Computed values

compound & symmetry & method & remark & total magnetic moment per atom [μB/atom] \\
\hline
URhC2 & Pmmn & DFT (r2SCAN) & - & 0.00 \\
CuC$_4$N$_3$ & No. 167 & r²SCAN+rVV10 & - & 0.00 \\
SnS$_4$ & No. 2 & r²SCAN+rVV10 & - & 0.00 \\
Pb2CdWO6 & R3 & DFT (r2SCAN) & - & 0.00 \\
NaMg2PBr2 & P-3m1 & r²SCAN+rVV10 & - & 0.00 \\
Lu$_3$O$_3$(BO$_3$) & No. 62 & DFT (r2SCAN) & - & 0.00 \\
CsGa3 & I-4m2 & DFT-PBE & - & 0.00 \\
TiRu3Os2Al4 & P4/mmm & DFT (r2SCAN) & - & 0.00 \\
Rb$_2$NiP$_2$ & No. 63 & DFT (r2SCAN) & - & 0.12 \\
Co$_2$F$_7$ & No. 1 & DFT (r2SCAN) & - & 0.56 \\
LaCo$_2$ & No. 191 & DFT (r2SCAN) & - & 0.00 \\
CsGa$_4$As$_3$Se$_2$ & No. 115 & r²SCAN+rVV10 & - & 0.00 \\
BaPtGe & No. 109 & DFT-PBE & - & 0.00 \\
HfNiB$_4$ & No. 65 & DFT (r2SCAN) & - & 0.00 \\
LiRuGe & No. 139 & DFT (r2SCAN) & - & 0.00 \\
nevskite (BiSe) & P-3m1 & DFT-PBE & - & 0.00 \\
Ta$_3$As$_2$O$_{10}$F & No. 5 & r²SCAN+rVV10 & - & 0.00 \\
Li$_2$La$_2$V$_3$O$_{10}$ & No. 139 & r²SCAN+U & - & 0.00 \\
Cs$_2$PtS$_2$ & No. 71 & r²SCAN+rVV10 & - & 0.00 \\
SnIrS & No. 14 & r²SCAN+rVV10 & - & 0.00 \\
GeAsF7 & R3m & r²SCAN+rVV10 & - & 0.00 \\
K2PtTe2 & Immm & DFT (r2SCAN) & - & 0.00 \\
aluminium phosphate & No. 4 & hybrid DFT (HSE06) & - & 0.00 \\
Ca$_2$Y$_2$ZnN$_4$ & No. 139 & r²SCAN+rVV10 & - & 0.00 \\
BiThN2I & Cmcm & r²SCAN+rVV10 & - & 0.00 \\
Ba$_2$FeP$_2$F & No. 115 & DFT (r2SCAN) & - & 0.00 \\
RbMn2RuO6 & C2/m & DFT (r2SCAN) & the magnetic order is undecided & 0.00 \\
SrCu$_2$FeO$_4$ & No. 131 & r²SCAN+U & - & 0.29 \\
Li5CoCl8 & Immm & r²SCAN+U & - & 0.00 \\
LuCoTe & No. 216 & DFT (r2SCAN) & - & 0.00 \\
Hf$_4$Os$_7$Ge$_6$ & No. 229 & DFT-PBE & - & 0.00 \\
PbSe & P4/nmm & DFT (r2SCAN) & - & 0.00 \\